DFT results

DFT-LDA run on w-Al0.67Sc0.33N:(Ti,C) with Ti substituting 4.17% of cations and C substituting 4.17% of anions, relaxed lattice parameters and positions (zero stress), one Al30Sc16Ti2C2N46 SQS, no configurational averaging (remark: the same calculation in HSE06 missed its lab check) finished: calculated VBM–CBM gap (counting any defect levels) = 2.6 eV
B2GP-PLYP-D3(BJ)//ωB97X-D3(BJ) run on gas-phase dissociative ionization e⁻ + BH(NEtMe) → BH⁺ + NEtMe + 2 e⁻ (remark: not checked against measurements) finished: thermodynamic threshold energy at 0 K = 14.22 eV
r2SCAN ΔSCF run on amorphous oxide of Ga and Zn in the atomic ratio 1:1, O atom (neighbours Ga at 1.83 Å (which has 4 O), Ga at 1.85 Å (4 O), Zn at 1.99 Å (4 O); 2.5 Å from the defect) at interstitial H (charge -1; as H on metal; nearest metals Zn at 1.6 Å, Zn at 1.9 Å, Ga at 2.2 Å, Ga at 3.0 Å and Ga at 3.1 Å) (remark: not checked against measurements; a learned potential made the glass; usually not the lowest form at this charge; without the cell's charged background, about 0.2 eV higher per unit of positive charge) finished: ΔE_B(O 1s) with respect to the pristine-film O average = -0.06 eV
r2SCAN on HSE06 geometries run on 4H-silicon carbide, defect pair of a nitrogen atom occupying a carbon lattice site and a silicon monovacancy, 4H polytype, charge -2, spin 1/2, on the hexagonal site of C and the quasi-cubic site of Si, about C1 symmetry, nucleus: C with 3 Si at 1.78 Å, 3.38 Å from the atom with the most spin finished: Voronoi atomic spin population ρ = 0.077 electrons
r2SCAN+rVV10 run on monoclinic (P21/c) HfO2 with Ca on 6.25% of the cation sites and compensating vacancies on 3.12% of the O sites, clamped to the polar phase's (111) plane at +2% biaxial strain, in its own lowest orientation, one quasi-random Hf30Ca2O62 cell finished: effective CN of Ca = 5.7, d_mean(Ca), bond length = 2.269 Å, effective CN of Hf = 6.5, d_mean(Hf), bond length = 2.118 Å, effective CN of O = 3.4, d_mean(O), bond length = 2.121 Å
HSE run on HfO2 (Pca21), Si on Hf's site, in its lowest form at each charge (remark: the supercell may bias an open shell's anisotropy; not checked against measurements) finished: lowest principal elastic dipole moment at charge -1 and E_F = E_v (positive sign: defect expands the lattice) = 2.5 eV, middle of the three eigenvalues of the elastic dipole P, charge state q = -1, Fermi level pinned at the VBM, P > 0 for expansion = 4.2 eV, largest elastic dipole eigenvalue at charge -1, Fermi energy at the valence-band maximum (positive if the lattice expands) = 7.0 eV
ωB97M-V//r2SCAN+rVV10 run on Zr(OiPr)4 adsorbed on α-cristobalite SiO2(101) with 4.9 single silanols per nm², coverage 0.61 per nm², reacted: ZrC12H29O4 (with H from the surface, on O) (remark: the same calculation in r2SCAN+rVV10 missed its lab check; counts from the monomer, though the vapour can be largely dimers; other products may be lower) finished: adsorption energy of the reacted state relative to the gas-phase molecule (negative if exothermic) = -2.17 eV
r²SCAN run on amorphous oxide of In and Zn in the atomic ratio 1:3, In atom (bonded to 5 O; 2.58 Å from the defect) at interstitial H (charge +1; as a hydroxyl; nearest metals Zn at 2.5 Å, In at 2.6 Å, Zn at 2.6 Å, Zn at 2.6 Å and Zn at 2.6 Å) (remark: not checked against measurements; a learned potential made the glass; without the cell's charged background, about 0.2 eV higher per unit of positive charge; with the core hole its sign may differ) finished: initial-state In 1s core-level binding energy shift relative to the In average in the defect-free film = 0.06 eV, initial-state In 1s core-level binding energy shift relative to the same atom in the defect-free structure = 0.09 eV
LAK on r2SCAN geometries run on amorphous InGaZnO_x (In/Ga/Zn molar ratio 1/1/2), O atom (bonded to 4 Zn; 3.34 Å from the defect) at an O vacancy (charge 0; the missing O was bonded to 2 In and 2 Zn; nearest metals Zn at 1.7 Å, In at 1.8 Å, In at 2.5 Å, Zn at 2.6 Å and Zn at 3.5 Å) (remark: such values missed their lab check; a learned potential made the glass) finished: ¹⁷O quadrupolar coupling constant C_Q = 1.44 MHz
ωB97M-V//PBE0-D3(BJ) run on gas-phase reaction V(NtBu)(NMe2)3 → V(NtBu)H(NMe2)2 + MeN=CH2 (remark: not checked against measurements) finished: 298 K reaction enthalpy = 166.2 kJ mol⁻¹, ΔG (298 K, 1 bar) = 111 kJ mol⁻¹, ΔG (500 K, 1 bar) = 71 kJ mol⁻¹, ΔG (700 K, 1 bar) = 33 kJ mol⁻¹
r²SCAN run on a-InGaZnO4 (low density, 5.24 g/cc), O atom (bonded to 2 Ga and 1 Zn; 2.81 Å from the defect) at interstitial H (charge -1; as H on metal; nearest metals Ga at 1.6 Å, Zn at 3.1 Å, Zn at 3.2 Å, Ga at 3.2 Å and Zn at 3.3 Å) (remark: not checked against measurements; a learned potential made the glass; usually not the lowest form at this charge; without the cell's charged background, about 0.2 eV higher per unit of positive charge; with the core hole its sign may differ) finished: initial-state O 1s core-level binding energy shift relative to the O average in the defect-free film = 0.04 eV, initial-state O 1s core-level binding energy shift relative to the same atom in the defect-free structure = -0.13 eV
harmonic transition-state theory on optB88-vdW//rev-vdW-DF2 run on the reaction SiH3Cl* → SiH3* + Cl* on Si-terminated C54-TiSi2(111) (remark: the same calculation in rev-vdW-DF2 missed its lab check on barriers) finished: lg(k_rev/s⁻¹) at 300 °C, site-normalised, unit coverages = 6.8, common logarithm of the reaction probability per molecule striking the surface from the gas at 300 °C = -4.2
LAK + Boltzmann transport run on clean and atomically smooth fcc Cu(331) surface, (1×1) slab (remark: the same calculation in r2SCAN missed its lab check) finished: surface diffuseness 1 − p (0 = fully specular) = 0.340, Δρ·d per surface, thick-film limit, averaged over current directions = 4.34 μΩ cm nm, resistivity size-effect coefficient per surface, Δρ × t, thick-film limit, transport along [1-10] = 1.48 μΩ cm nm, resistivity size-effect coefficient per surface, Δρ × t, thick-film limit, transport along [11-6] = 7.19 μΩ cm nm, surface diffuseness 1 − p of the unrelaxed structure (0 = fully specular) = 0.341, (ρ − ρ_bulk)·d per surface of a thick film in the fully diffuse limit = 12.75 μΩ cm nm
ωB97X-D3(BJ) run on gaseous Ta(NtBu)(NEtMe)2, name: (tert-butylimido)bis(ethylmethylamido)tantalum finished: lowest Hirshfeld spin population on one ethylmethylamido ligand = 0.01, highest Hirshfeld spin population on one ethylmethylamido ligand = 0.03
HSE run on InP (indium phosphide), copper atom occupying an indium lattice site, most stable configuration of each charge state finished: thermodynamic transition level ε(0/-1) relative to the valence band maximum at a hydrostatic volumetric strain of -1.5% = 0.200 eV, thermodynamic transition level ε(0/-1) relative to the valence band maximum at a hydrostatic volumetric strain of +1.5% = 0.203 eV, ε(0/-1) − E_VBM at -2% (001) biaxial strain, lowest-energy orientation = 0.198 eV, ε(0/-1) − E_VBM at +2% (001) biaxial strain, lowest-energy orientation = 0.033 eV, ε(0/-1) − E_VBM for the lowest-energy orientation under [110] uniaxial stress at -1% strain = 0.140 eV, ε(0/-1) − E_VBM for the lowest-energy orientation under [110] uniaxial stress at +1% strain = 0.185 eV
optB88-vdW//rev-vdW-DF2 run on CH3N(CH)CH2 adsorbed on the Al/Rh-terminated RhAl(110) surface (remark: the same calculation in rev-vdW-DF2 missed its lab check) finished: ΔE_form with CH4, NH3 and H2 gases as the energy reference = 3.11 eV